{"compound": "InTcI6", "space_group": "C2/m", "method": "r2SCAN+rVV10", "volume [A^3/atom]": 38.5}